Calculations on Cu2TaNb3O11 (space group P-1) with r2SCAN+U yield a modulus of rigidity (G) of 53.1 GPa and an E of 144 GPa. Calculations on Sn5Bi6 (space group R-3m) with r²SCAN yield an average volume per atom of 31.9 A^3/atom. Calculations on BeP2N4 (space group R-3) with r²SCAN yield a bulk modulus B0 of 238 GPa. Calculations on TiTa2W3RuOs2Sn (space group P4/nmm) with Meep, on r2SCAN yield a wire-grid polarization extinction ratio (PER) at 248 nm of 35.4 dB and a transmittance of the wire-grid polarizer at 248 nm of 48 %. With HSEsol, we obtain for CuTa3O8 (space group P21/c) a calculated bandgap of 2.40 eV. Calculations on Sn2Ge3SiO12 (space group Cmm2) with r²SCAN yield an average volume per atom of 9.9 A^3/atom. With r²SCAN, we obtain for OsIr3Al4 (space group P4/mmm) a crystal density of 13.56 g/cm3, an energy relative to the most stable decomposition products of 13 meV atom⁻¹, a crystal binding energy relative to isolated atoms of 6.42 eV atom⁻¹ and a Fermi-level density of states of 0.16 per eV per atom. Calculations on NaCa3B8C12 (space group Pmm2) with r²SCAN yield an average volume per atom of 11.4 A^3/atom. With r²SCAN, we obtain for phenakite (beryllium silicate) (temperature: 300) a κL along c at 300 K (r2SCAN-BTE) of 81.01 W/(m K). With r²SCAN, we obtain for orthorhombic silicon diselenide (carriers: electrons, per-atom: 0.1) a r2SCAN superconducting transition temperature at a doping of 0.1 electrons per atom of 16.2 K, an anisotropic Tc at a doping of 0.1 electrons per atom (r2SCAN) of 17.7 K, a r2SCAN electron-phonon coupling constant λ at a doping of 0.1 electrons per atom of 1.85 and an ω_log (r2SCAN, electron doping of 0.1 e/atom) of 8.9 meV. Calculations on Zn2AuInTe4 (space group I-4) with r2SCAN+rVV10 yield a magnetic moment of 0.00 μB/atom. With r²SCAN, we obtain for FeB-type hafnium monosilicide a bulk modulus B0 of 159 GPa. Calculations on Pd5SnGe2 (space group I4/mcm) (wavelength: 1240, thickness: 10) with r²SCAN yield a CIELAB b* of 12, a C* (CIE L*C*h) of 12, a total solar absorptance of a smooth, flat surface of 42 %, a visible light transmission (VLT) at 10 nm film thickness of 27 %, a bandwidth of hyperbolic dispersion of 0.00 eV and a difference in reflectivity between polarization directions at a wavelength of 1240 nm of 12 points. With r2SCAN+DMFT at 600 K with no U on the anions, paramagnetic, from the conductivity under 0.5 eV, we obtain for Nd3Ni2B2N3 (space group I4/mmm) a plasma energy from the DMFT conductivity integrated up to 0.5 eV of 4.43 eV. With r²SCAN, we obtain for the TiNbRu2 (111) surface (space group Cmmm) a workfunction of 3.85 eV. With HSE, we obtain for K2B2S5 (space group Pbcn) a calculated direct band gap of 3.69 eV, a crystal density of 1.44 g/cm3 and an energy relative to the most stable decomposition products of 9 meV atom⁻¹.